Calculated properties

cubic LiBr (110)/tetragonal CuGaSe2 (110) junction | r²SCAN+rVV10 | ideal work of separation (W_sep): 0.599 J m⁻² | minimum distance across the interface d_min: 2.54 Å | interface dipole potential: -0.764 eV